DFT results

1. CoSi₂ (cobalt disilicide) (space group Fm3̄m), free-standing (110) nanofilm (thickness 0.75 nm), 4 atomic planes, ordered array of 5 F adatoms per nm² on the upper surface: r2SCAN meta-GGA height of F above the film's highest atom 1.51 Å, shortest distance from adsorbed F to Si 1.64 Å
2. Ru (ruthenium metal) (space group P6₃/mmc), free-standing (0001) nanofilm (thickness 0.64 nm), 3 atomic planes, ordered array of 7.9 F adatoms per nm² on the upper surface: r2SCAN meta-GGA height of F above the film's highest atom 1.66 Å, shortest distance from adsorbed F to Ru 2.09 Å